[HISS] Ga-site W with added H close to the a-HfO2/a-InGa3Zn2O8 interface, in the amorphous InGa3Zn2O8, 5.8 Å away from interface 1 (remark: one site in one model; includes a wider rearrangement of the stack; not checked against measurements): DFT reaction energy of passivation against H2 molecules, E_F at mid-gap in amorphous InGa3Zn2O8 (negative values exothermic) = -1.78 eV
[HISS] Ga-site Ge with added H close to the a-Al2O3/a-InGaZnO4 interface, in the amorphous InGaZnO4, 2.2 Å away from interface 1 (remark: one site in one model; not checked against measurements): DFT reaction energy of passivation against H2 molecules, E_F at mid-gap in amorphous InGaZnO4 (negative values exothermic) = -2.34 eV
[HISS] an In vacancy with added 3 H near the interface of amorphous Al2O3 on bixbyite In2O3(001), 3.7 Å into the bixbyite In2O3 from interface 1 (remark: one site in one model; not checked against measurements): passivation energy (negative if exothermic) referenced to molecular H2, for E_F at mid-gap in bixbyite In2O3 = -8.47 eV
[r²SCAN] V_O + 2 H near the a-HfO2/a-InGaZn4O7 interface, in the amorphous InGaZn4O7, 0.6 Å away from interface 1 (remark: one site in one model; a nearby site is lower; a lower state of another sort isn't counted; includes a wider rearrangement of the stack; a lower structure may be missing; the passivant doesn't stay bonded at the defect; not checked against measurements): DFT reaction energy of passivation against H2 molecules, E_F at mid-gap in amorphous InGaZn4O7 (negative values exothermic) = -1.89 eV